trigonal Zn5MgO6 (space group P-3m1), ε_[0001] = -0.5%, uniaxial by rigid-ion Morse (force field) => E_strained − E_unstrained 0.212 meV per atom, axial stress under uniaxial loading (tensile positive) -1.480 GPa
wurtzite cadmium telluride (space group P6_3mc), applied [11-20]–[1-100] shear of +1.5% by PET-OMat-S (machine-learned potential) => E_strained − E_unstrained 0.303 meV per atom, tangential stress 0.180 GPa